Computed values

Q: What does optB88-vdW//rev-vdW-DF2 give for breakdown of CC(CF3)O already adsorbed on rhodium (211) into CF3CO* and adsorbed C (remark: not checked against measurements)?
A: The ΔE of reaction with adsorbates at infinite separation is -0.03 eV.

Q: What does r2SCAN+rVV10//rev-vdW-DF2 give for the reaction AlHCl* → AlH* + Cl* on Cu(111) (remark: this method puts whole depositions too far uphill)?
A: The ΔE of reaction with adsorbates at infinite separation is 0.34 eV.